Computed values

Crystal, System, Functional, Remark, Result
interstitial hydrogen close to the interface between pseudomorphic In0.5Ga0.5As and InP(001), "distance 3.4 Å into InP from interface 1, bonding: 1 P at q = +1, 1 In at q = -1", TASK, one site in one model; its depth differs with its charge; the same calculation in HSE06 missed its lab check, transition level above valence band of In0.5Ga0.5As (+1/-1) 0.75 eV
As vacancy near the Al2O3/cation-terminated In0.5Ga0.5As(001) interface, "interface 1 (cation-terminated upper (001) face of In0.5Ga0.5As under Al2O3), 4.9 Å into In0.5Ga0.5As", HSE06, one site in one model; one charge is only metastable; the defect moves or rebonds away from this site; includes a wider rearrangement of the stack; this method missed its lab check, transition level above valence band of In0.5Ga0.5As (-2/-3) 1.11 eV